Calculated properties

Task: estimate the GAM result for a mercury substitutional on aluminum in tetragonal bismuth aluminum oxide (BiAlO₃) [P4mm, tetragonal] (sublattice concentration 1/8) (remark: doubtful: the moment doesn't fit the electron count, so bands are partly filled on this k-mesh).
Answer: calculated widest DOS gap near the Fermi level EF 2.051 eV and calculated E_gap (HOMO-LUMO) 0.000 eV

Q: What does HSE12 give for ScBiFe2O6 [R3]?
A: The largest local magnetic moment (spin contribution) is 4.059 μB.